Calculated properties

Compound & Space group & System & Theory & Remark & Result \\
\hline
hexagonal Al$_{0.67}$Sc$_{0.33}$N (layered, basal planes fixed flat) with 6.25% Be cation-site occupancy and a compensating N-site vacancy fraction of 2.08% & - & fully relaxed Al$_{29}$Sc$_{16}$Be$_3$N$_{47}$ supercell, one special quasi-random structure & DFT (PBEsol) & not checked against measurements & a-axis lattice constant 3.419 Å; c-axis lattice parameter 4.273 Å \\
gaseous SiH3Br⁻ & - & doublet, anion of: bromosilane & ωB97X-D3(BJ) & the ion is at best metastable & largest hydrogen–silicon–hydrogen bond angle 106 deg \\
In1 P1 & - & bismuth atom occupying a phosphorus lattice site, neutral charge state & HSE06 (partly with r2SCAN force constants) + T-matrix & not checked against measurements & ν$_{res}$ for phonon scattering 1.3 THz \\
decomposition of Zn(C$_2$H$_5$)* to Zn* + C$_2$H$_5$* over Cu(111) & - & - & r2SCAN+rVV10//rev-vdW-DF2 & the same calculation in rev-vdW-DF2 missed its lab check & intrinsic activation energy of the surface step, from the adsorbed reactant 0.90 eV \\
InGaZnO$_4$ in a low-density amorphous state at 4.75 g/cm³ & - & O atom (bonded to 2 In and 1 Ga; 3.94 Å from the defect) at an O vacancy (charge 0; the missing O was bonded to 3 In; nearest metals In at 1.9 Å, In at 2.0 Å, In at 3.0 Å, Zn at 3.3 Å and In at 3.6 Å) & HSE06 on r2SCAN geometries & such values missed their lab check; a learned potential made the glass & oxygen-17 quadrupolar coupling C_Q 4.59 MHz \\
α-cristobalite SiO2(101) with 4.9 single silanols per nm² & - & N atom (in C9H27N3Sn; bonded to H, 2 C and Sn; donating an H bond to O) of reacted Sn(iPr)(NMe2)3 (turned into C9H27N3Sn (with H2 from the slab, on O)), coverage 0.61 per nm² & r2SCAN ΔSCF on r2SCAN+rVV10 geometries & not checked against measurements; other products may be lower & core-level N 1s binding-energy shift (relative to N bonded to 2 C and Sn in gaseous Sn(iPr)(NMe2)3) 2.62 eV; initial-state part of the N 1s shift (relative to N bonded to 2 C and Sn in gaseous Sn(iPr)(NMe2)3) 3.00 eV; final-state (screening) part of the N 1s shift (relative to N bonded to 2 C and Sn in gaseous Sn(iPr)(NMe2)3) -0.38 eV \\
surface reaction CH$_3$CH$_2$CH$_2$_ads → CH$_3$CHCH$_2$_ads + H_ads on single-crystal Rh(111) & - & - & harmonic transition-state theory on rev-vdW-DF2 & this method missed its lab check on barriers & 200 °C forward rate constant, log10(k/s⁻¹) 11.2; 300 °C forward rate constant, log10(k/s⁻¹) 11.6; 400 °C forward rate constant, log10(k/s⁻¹) 11.8; log10 of the reverse rate constant in s⁻¹ at 300 °C, per site at unit coverages 6.9 \\
HfO$_2$:Sr (Pca2₁, 3.12% cation-site substitution, 1.56% of O sites vacant for charge balance) & - & film orientation (111), biaxial strain -1%, alloy model: one Hf$_{31}$SrO$_{63}$ SQS, domain state: single, tensor axes: 1 = long axis, 3 = P direction from the fluorite reference & r2SCAN meta-GGA & not checked against measurements & piezoelectric stress coefficient e$_{33}$ -1.39 C m⁻²; piezoelectric stress coefficient e$_{31}$ -1.49 C m⁻²; piezoelectric stress coefficient e$_{32}$ -1.56 C m⁻²; piezoelectric stress coefficient e$_{15}$ -0.23 C m⁻²; piezoelectric stress coefficient e$_{24}$ 0.57 C m⁻² \\
fluorite-type PtGa$_2$ & Fm$\bar{3}$m & - & LAK & not checked against measurements & total Fermi surface area, summed over both spins 37.4 Å⁻²; average Fermi velocity 12.1 ×10⁵ m/s; electronic density of states at the Fermi energy, N(E$_F$) 0.350 states/(eV atom) \\
otherwise clean Si(001)-2×1 & - & band of the Ge-Cl stretch of Cl bonded to Ge (one mode per cell) at the reacting site before the step Cl* + H* → HCl(g) (at neighbouring atoms of two dimers in one row (Ge-Cl and Ge-H)), 2.4 nm² cell & rev-vdW-DF2 & - & wave number (harmonic) 350 cm⁻¹ \\
reaction of Cl$_2$ with SiF$_2$(SiH$_3$)$_2$ in water to give SiF$_2$Cl(SiH$_3$) and SiH$_3$Cl & - & 1 mol dm⁻³ in pure water, undissociated forms, no explicit solvent & LC-ωPBE-D3(BJ)/SMD//B3LYP-D4 & checked against only a few measurements & G(products) − G(reactants) at 25 °C -382.2 kJ mol⁻¹ \\
m-HfO$_2$($\bar{1}$11) surface with mixed hydroxylation, 2.3 bridging and 2.3 terminal OH per nm² & - & reaction O-HfCl3* + H2O → O-HfCl2(OH)* + HCl (co-reactant's ligand exchange; following O-H* + HfCl4 → O-HfCl3* + HCl; the grafted Hf is bonded to two O and one OH of the surface), in-plane supercell area 1.31 nm² & HSE06-D3(BJ)//r2SCAN+rVV10 & not checked against measurements & adsorption energy before reaction, E(adsorbed) − E(separated) -1.37 eV; E(separated products) − E(separated reactants) -0.03 eV \\